DFT results

ZrLa$_2$MgO$_6$ (R$\bar{3}$), (0001)-plane biaxial strain: +1.5% | DFT-HSE06 | unit cell dimension a 5.825 Å | c lattice constant 13.65 Å | density ρ 6.078 g/cm³ | average distance from each atom to its closest neighbor 2.150 Å | shortest O–neighbor distance in the first coordination shell 2.091 Å | longest O–neighbour distance in the first coordination sphere 2.109 Å
Sc2C3N6 (R-3c), at 10 GPa | DFT-r2SCAN | m$_h$* (harmonic average over directions) 0.922 m_e
Co$_2$UGe$_2$ (P4/mmm) | DFT-HSE06 | mean density of states in a window of roughly ±0.4 eV centred on E$_F$ 0.354 states/eV per atom | spin polarisation in the vicinity of the Fermi level -22.21 % | maximum spin magnetic moment on a single atom 2.472 μ_B
Al$_2$InLaO$_6$ (R32) | DFT-PBEsol (remark: without LO-TO splitting) | highest phonon wavenumber at q = 0 (without LO–TO splitting) 745 cm^-1